Calculations on an O atom (bonded to 1 In and 3 Zn; to 2 In, 1 Ga and 1 Zn without the defect; 1.82 Å from the defect) at interstitial H (charge -1; as a hydroxyl; nearest metals Zn at 2.2 Å, Zn at 2.3 Å, Ga at 2.4 Å, In at 2.7 Å and In at 3.0 Å) in amorphous InGaZnO4 with HSE06 on r²SCAN geometries (remark: such values missed their lab check; a learned potential made the glass; it may ionize in a larger cell; metals trap two of the electrons, and in HSE06 such forms are almost never as stable as charge +1; includes a lasting rearrangement of the glass) yield a quadrupole coupling C_Q of ¹⁷O of 1.65 MHz.

With transition-state theory on rev-vdW-DF2//r²SCAN+rVV10, we obtain for the reaction BuNH2 → C4H10N* + H* (by N-H scission, opening one of the surface's Si-O bonds; BuNH2 = butylamine) on a-SiO2 slab with 4.1 surface OH per nm² (1.45 nm² surface unit cell, gas-phase pressure of 10 Pa) (remark: this method missed its lab check on sticking probabilities; one patch of a glass that a learned potential made; the product can fall back, so it assumes a further step that takes 1 s; the slab has a lower form; with estimated vibrations) a log10 of the net rate per site in s⁻¹, ignoring competing reactions (150 °C) of -10.8, a log10 of the net rate per site in s⁻¹, ignoring competing reactions (250 °C) of -10.9, a log10 of the net rate per site in s⁻¹, ignoring competing reactions (350 °C) of -11.5 and a log10 of the net rate per site in s⁻¹, ignoring competing reactions (450 °C) of -11.9.

With HSE06 ΔSCF on r²SCAN geometries, we obtain for Zn on Si's site next to interstitial Cu in diamond cubic Si (Fd-3m) (charge -1, atom: Si with 3 Si at 2.34 to 2.36 Å, 1 Zn at 2.43 Å and 1 Cu at 2.57 Å, 2.4 Å from the defect) (remark: such values missed their lab check; one k-point can split like atoms by about 0.3 eV; the frozen core may make Si's shifts 10 to 20% too large) a core-level Si 2p binding-energy shift (relative to the perfect crystal) of -0.78 eV.

Calculations on one added water molecule (whole or as two hydroxyls) in amorphous Ga-Zn oxide (Ga:Zn = 2:1) (at a site beside a void where it rests at charge 0 as two hydroxyls, with O bonded to Ga at 1.87 Å, Zn at 2.12 Å, and O bonded to Ga at 1.92 Å, Zn at 2.05 Å, Zn at 2.16 Å, Fermi level at the conduction band minimum, against water vapour) with DD-PBE0 (remark: a learned potential made the glass; not checked against measurements, and a related check on crystals missed; without dispersion; one site in one model; includes a lasting rearrangement of the glass) yield a formation energy (charge 0) of -0.95 eV.